PET-MAD, harmonic, on a structure that the potential relaxed and DFT didn't run on N2 O1 Ta2 (Cmc21) finished: lowest Γ-point optical phonon frequency from a machine-learned potential (negative if imaginary) = 95 cm-1, highest zone-centre mode wavenumber from an ML force field neglecting LO/TO splitting = 810 cm-1, MLIP-predicted frequency of the softest cell-doubling mode (negative for an unstable mode) = 62 cm-1, wavenumber of the largest imaginary mode from a machine-learned force field (written as negative, 0 if absent) = 0 cm-1, upper limit of the phonon spectrum predicted by an ML potential = 814 cm-1, MLIP-predicted mean phonon wavenumber = 372 cm-1